Simulation summary

| crystal | symmetry | system | theory | result |
|---|---|---|---|---|
| wurtzite ZnS | #186 | under +1.2% shear between [11-20] and [1-100] | Stillinger-Weber (force field) | elastic strain energy 0.198 meV atom⁻¹; σ_shear 0.250 GPa |
| trigonal AlGa3AsSb3 | #156 | +2% biaxial (10-10) strain at constant perpendicular cell length | MACE-MPA-0 (machine-learned potential) | elastic strain energy 8.365 meV atom⁻¹; average in-plane stress (tensile positive) 2.251 GPa |
| double perovskite TiCa2SiO6 | - | +2.4% axial strain along [001] at fixed cross-section | rigid-ion Morse (force field) | elastic strain energy 4.870 meV atom⁻¹; uniaxial stress (tension positive) 5.967 GPa |
| CdZnSe2 | R3m | -1% biaxial strain in the (0001) plane | vdW-DF-cx | elastic strain energy 1.361 meV atom⁻¹; average in-plane stress (tensile positive) -0.923 GPa |
| tetragonal InS | #140 | uniaxial strain ε = +0.75% along [001] | PBE | elastic strain energy 0.298 meV atom⁻¹; uniaxial stress (tension positive) 0.570 GPa |
| tetragonal Pb2SnS3 | #139 | uniaxial strain ε = +1.5% along [001] | PET-OMAD-S (machine-learned potential) | elastic strain energy 2.213 meV atom⁻¹; uniaxial stress (tension positive) 1.843 GPa |
| monoclinic ordered CoGe0.25Si0.75 | #4 | uniaxial strain ε = +1% along [001] | PET-OMat-S (machine-learned potential) | elastic strain energy 0.896 meV atom⁻¹; uniaxial stress (tension positive) 2.538 GPa |
| monoclinic LiVO3 | C2/c | +3% uniaxial strain along [001] | PET-MAD-S 1.6 (machine-learned potential) | elastic strain energy 2.537 meV atom⁻¹; uniaxial stress (tension positive) 2.413 GPa |
| hexagonal Mn2La2I | #187 | under +1.5% shear between [1-100] and [0001] | PET-OMAD-S (machine-learned potential) | elastic strain energy 0.517 meV atom⁻¹; σ_shear 0.486 GPa |
| rhombohedral Ga2In3P4As | #160 | uniaxial strain ε = +1.5% along [0001] | SevenNet-0 (machine-learned potential) | elastic strain energy 1.329 meV atom⁻¹; uniaxial stress (tension positive) 1.163 GPa |
| Li2CdSiS4 | I-4 | -1% uniaxial strain along [001] | PBE | elastic strain energy 0.189 meV atom⁻¹; uniaxial stress (tension positive) -0.278 GPa |
| MoW3S8 | Imm2 | +2.4% uniaxial strain along [001] | PET-OMAD-S+D3(BJ) (machine-learned potential) | elastic strain energy 6.650 meV atom⁻¹; uniaxial stress (tension positive) 5.389 GPa |
| trigonal Cd3S2Se | #156 | uniaxial strain ε = +2% along [0001] | MACE-MPA-0 (machine-learned potential) | elastic strain energy 1.942 meV atom⁻¹; uniaxial stress (tension positive) 1.159 GPa |
| wurtzite AlP | - | uniaxial strain ε = +2% along [1-100] | BLYP | elastic strain energy 3.347 meV atom⁻¹; uniaxial stress (tension positive) 2.422 GPa |
| Hf2ZrTiO8 | Cmmm | +2.4% biaxial strain in the (010) plane, other dimensions held | PET-OMat-S (machine-learned potential) | elastic strain energy 23.31 meV atom⁻¹; average in-plane stress (tensile positive) 11.98 GPa |
| monoclinic ordered Si0.5Ge0.5 | #11 | (001) in-plane biaxial strain of -1.2% | PBEsol | elastic strain energy 3.644 meV atom⁻¹; average in-plane stress (tensile positive) -2.260 GPa |